Computed values

## sinoite (disilicon dinitride oxide), complex of F incorporated on the O sublattice and interstitial H (F_O–H_i), charge -1, spin 1/2, about Cs symmetry, nucleus: O with 2 Si at 1.63 Å, 3.66 Å from the atom with the most spin
r2SCAN on HSE06 geometries results
remark: this charge is never the stable one; in a test radical the isotropic part was over 25% off the all-electron value
¹⁷O isotropic hyperfine coupling constant: -3.85 MHz
electron–nuclear dipolar coupling constant T for ¹⁷O (A∥ = A_iso + 2T): -1.73 MHz